| crystal | method | lg(k_fwd/s⁻¹) at 200 °C | lg(k_fwd/s⁻¹) at 300 °C | lg(k_fwd/s⁻¹) at 400 °C | 300 °C reverse rate constant per site at unit coverages, log10(k/s⁻¹) |
|---|---|---|---|---|---|
| dissociation of adsorbed CHNC(CH₃)NC into adsorbed CNC(CH₃)NC and H on Ru(0001) | harmonic transition-state theory on RPBE//rev-vdW-DF2 | 8.1 | 8.9 | 9.6 | 4.0 |